PET-MAD-S 1.6 (machine-learned potential) gives NbWC in P3m1 an elastic constant C44 of 86.56 GPa, a Hill-averaged Poisson ratio of 0.315, an aggregate compressional wave velocity V_P of 5.796 km/s, an isotropic aggregate V_S of 3.012 km/s and a θ_D from the mean sound velocity of 424.7 K. PET-MAD-S 1.6 (machine-learned potential) predicts that PtMoW2 in No. 123 has an elastic constant C44 of 116.6 GPa, a Hill-averaged Poisson ratio of 0.348, an aggregate compressional wave velocity V_P of 4.649 km/s, an isotropic aggregate V_S of 2.246 km/s and a θ_D from the mean sound velocity of 301.2 K.